{"formula": "Lu2Zn2Al4SiGe", "sg": "Amm2", "xc": "PET-OMat-S (machine-learned potential)", "remark": "without LO-TO splitting", "highest zone-center phonon [cm-1]": 365}
{"formula": "Mg4Sn3GeSb8", "sg": "P1", "xc": "PET-OMAD-S (machine-learned potential)", "remark": "without LO-TO splitting", "highest zone-center phonon [cm-1]": 259}